biaxially strained (+1.5%) clean Si(001)-(2×1), neutral Pb atom on Si's site, 2.44 nm² cell by r²SCAN+rVV10 (remark: this method missed its lab check; includes a rearrangement of the surface) -> segregation energy from the ninth to the third atomic layer (under a dimer row), negative if favourable -0.20 eV
biaxially strained (+3.0%) clean Si(001)-(2×1), neutral N atom on Si's site, 2.51 nm² cell by r²SCAN+rVV10 (remark: this method missed its lab check; a bare dimer is flat rather than buckled in some state; includes a rearrangement of the surface; on this stretched face a flat dimer may be lower) -> segregation energy from the ninth to the third atomic layer (under a dimer row), negative if favourable -2.05 eV, ΔE_seg (L9 → L6), <0 favourable 0.12 eV
clean Si(001)-(2×1) with its surface layer replaced by P, neutral Bi atom on Si's site, 2.36 nm² cell by HSE06-D3(BJ)//r²SCAN+rVV10 (remark: r2SCAN+rVV10 missed its lab check; includes a rearrangement of the surface; its electronic state is in doubt) -> segregation energy from the ninth to the third atomic layer (under a dimer row), negative if favourable 0.31 eV
clean Si(001)-2×1 capped by two atomic layers of Ge, neutral Pb atom on Si's site, 2.36 nm² cell by HSE06-D3(BJ)//r²SCAN+rVV10 (remark: r2SCAN+rVV10 missed its lab check; includes a rearrangement of the surface) -> segregation energy from the ninth to the third atomic layer (under a dimer row), negative if favourable -0.31 eV
Ge(001)-(2×1):Cl, neutral Te atom on Ge's site, 1.28 nm² cell by RPBE//r²SCAN+rVV10 (remark: r2SCAN+rVV10 missed its lab check; includes a rearrangement of the surface) -> segregation energy from the ninth to the third atomic layer (under a dimer row), negative if favourable -0.85 eV